Crystal  Symmetry  Theory  Bulk elastic modulus [GPa]
boron monoselenide (BSe)  R3m  rev-vdW-DF2  51
IrV7  Im-3m  BEEF-vdW  211